With GGA-PBEsol, we obtain for orthorhombic Ti₂N₂O (space group Cmc2₁, orthorhombic) (+1.5% strain along the [100] axis, no transverse cell relaxation) an energy relative to the unstrained structure of 2.024 meV/atom and a stress along the uniaxial loading direction (positive for tension) of 2.826 GPa. Calculations on rhombohedral ordered Cd₀.₅Zn₀.₅O (space group R3m, rhombohedral) ([112̄0], [0001] shear strain component = +1.12%) with GGA-PBEsol yield an energy relative to the unstrained structure of 0.096 meV/atom and a τ_shear of 0.194 GPa. With GGA-PBE, we obtain for B1 indium(III) nitride (ε_[001] = -0.8%, uniaxial) an energy relative to the unstrained structure of 0.516 meV/atom and a stress along the uniaxial loading direction (positive for tension) of -1.492 GPa. Calculations on orthorhombic NiPtGe₂ (space group Pmn2₁, orthorhombic) ([010], [001] shear strain component = +5.4%) with PET-OMat-S (machine-learned potential) yield an energy relative to the unstrained structure of 11.03 meV/atom and a τ_shear of 4.208 GPa. Calculations on a sheet of CdCl2 (-1% biaxial strain in its plane) with MACE-MPA-0 (machine-learned potential) yield an energy relative to the unstrained structure of 1.000 meV/atom and an average in-plane stress (tensile positive) of -0.359 N/m. With GFN1-xTB (tight binding), we obtain for monoclinic Ti₆CN₅ (space group P2/m, monoclinic) (ε_[010] = -1.5%, uniaxial) an energy relative to the unstrained structure of 1.729 meV/atom and a stress along the uniaxial loading direction (positive for tension) of -4.496 GPa. Calculations on β-Li2SO4 (space group P21/c) (-3% uniaxial strain along [010]) with GGA-PBE yield an energy relative to the unstrained structure of 2.245 meV/atom and a stress along the uniaxial loading direction (positive for tension) of -1.708 GPa. With GGA-PBE, we obtain for Zn3SSeTe (space group P3m1) (+3% biaxial strain in the (11-20) plane, other dimensions held) (remark: doubtful) an energy relative to the unstrained structure of 15.19 meV/atom. With r2SCAN meta-GGA, we obtain for rhombohedral In₂AlScO₆ (space group R3, rhombohedral) ((101̄0)-plane biaxial strain: +1.2%) an energy relative to the unstrained structure of 2.840 meV/atom and a mean biaxial stress (tension positive) of 3.655 GPa. Calculations on β-MnNi (ε_[111] = -1.5%, uniaxial) with MACE-MPA-0 (machine-learned potential) yield an energy relative to the unstrained structure of 2.726 meV/atom and a stress along the uniaxial loading direction (positive for tension) of -4.702 GPa. Calculations on Cd4HgSe5 (space group I-4m2) (+1% biaxial strain in the (100) plane) with CHGNet 0.3.0 (machine-learned potential) yield an energy relative to the unstrained structure of 0.699 meV/atom and a mean biaxial stress (tension positive) of 0.347 GPa. Calculations on orthorhombic Al₃P₂As (space group Imm2, orthorhombic) (ε_[001] = +2%, uniaxial) with AM05 yield an energy relative to the unstrained structure of 2.156 meV/atom and a stress along the uniaxial loading direction (positive for tension) of 1.662 GPa.